| Compound | Case | Functional | Remark | Result |
|---|---|---|---|---|
| a-SiO2 surface at a coverage of 4.1 OH/nm² | band of the antisymmetric C-H stretch of CH3 bonded to C (4 modes per cell) at the reacting site before the step O-H* + (O)2Hf(NEtMe)2* → (O)3Hf(NEtMe)* + HNEtMe (earlier: Hf(NEtMe)4 binds at O-H and loses NEtMe as HNEtMe, then the grafted group loses NEtMe as HNEtMe to another O-H), supercell cross-section 1.5 nm² | PBEsol | not checked against measurements; one small patch, and a learned potential made the glass; rough, from few k-points | infrared intensity (per cell, summed over both in-plane directions) 28 km/mol |
| uncovered (111) face of iridium | band of the C-C stretch of CH bonded to two C and Ru (mixed with the C-C stretch of CH2 bonded to two C; bend of CH bonded to two C and Ru; the higher in wavenumber of 2 such; 2 modes per cell) at the reacting site after the step Ru(EtCp)2 → C14H17Ru* + H* (Ru(EtCp)2 dissociates at a C-H bond of an ethyl's CH3), supercell cross-section 1.0 nm² | PBEsol | not checked against measurements; the product may have lower forms | infrared intensity (per cell, field normal to the surface) 2.7 km/mol |
| hydroxylated α-Al2O3(0001), with 15.3 bridging OH per nm² | band of the O-H stretch of OH bonded to two Al (one mode per cell) at the reacting site after the step O-SiMe3* + AlMe3 → O-AlMe2* + SiMe4 (earlier: SiMe3(NMe2) binds at O-H and loses NMe2 as HNMe2), 1.4 nm² cell | rev-vdW-DF2 | not checked against measurements; the product may have lower forms | infrared intensity (per cell, field normal to the surface) 10 km/mol |
| (001) facet of monoclinic HfO2 hydroxylated to 7.6 bridging OH sites per nm² | band of the Hf-O stretch of O bonded to three Hf (mixed with the antisymmetric Hf-O stretch of O bonded to three Hf; the lower in wavenumber of 2 such; one mode per cell) at the reacting site after the step O-H* + O-HfCl3* → (O)2HfCl2* + HCl (earlier: HfCl4 binds at O-H and loses Cl as HCl; one surface proton had also moved), supercell cross-section 1.1 nm² | PBEsol | not checked against measurements; the product may have lower forms; less sure, as it couples to atoms that were held | infrared intensity (per cell, field normal to the surface) 0.2 km/mol |
| a-Si3N4 with 4.3 NH2 sites/nm² and 4.3 NH sites/nm² | band of the antisymmetric N-C stretch of CH3 bonded to N (mixed with the rock of CH3 bonded to N; the higher in wavenumber of 2 such; 3 modes per cell) at the reacting site after the step N-H* + Hf(NMe2)4 → N-Hf(NMe2)3* + HNMe2, supercell cross-section 1.2 nm² | r2SCAN+rVV10 | not checked against measurements; one small patch, and a learned potential made the glass; the product may have lower forms | infrared intensity (per cell, field normal to the surface) 12 km/mol |
| H-passivated Si(100)-2×1 surface made up of H–Si–Si–H dimers | band of the skeletal bend at C bonded to three C and N (mixed with the motion of the slab's own bonds; the lower in wavenumber of 2 such; 3 modes per cell) at the reacting site after the step Si-H* + Mo(NtBu)2(NMe2)2 → Si-Mo(NtBu)2(NMe2)* + HNMe2, supercell cross-section 1.2 nm² | r2SCAN+rVV10 | not checked against measurements; the product may have lower forms | infrared intensity (per cell, field normal to the surface) 0.3 km/mol |
| a-InGaZnO4 surface at a coverage of 6.9 OH/nm² | band of the O-H stretch of OH bonded to Ga (one mode per cell) at the reacting site before the step O-Si(SiCl3)Cl2* + H2O → O-Si(SiCl3)Cl(OH)* + HCl (earlier: Si2Cl6 binds at O-H and loses Cl as HCl; SiCl3 = trichlorosilyl), supercell cross-section 1.2 nm² | PBEsol | not checked against measurements; one small patch, and a learned potential made the glass; rough, from few k-points | infrared intensity (per cell, summed over both in-plane directions) 26 km/mol |
| NH2/H-terminated AlN(10-10) (one NH2 on each surface Al, one H on each surface N) | band of the torsion of NH2 bonded to Al (mixed with the wag of NH2 bonded to Al; rock of NH2 bonded to Al; one mode per cell) at the reacting site before the step N-H* + HfCl4 → N-HfCl3* + HCl, supercell cross-section 0.9 nm² | PBEsol | not checked against measurements; less sure, as it couples to atoms that were held; rough, from few k-points | infrared intensity (per cell, summed over both in-plane directions) 330 km/mol |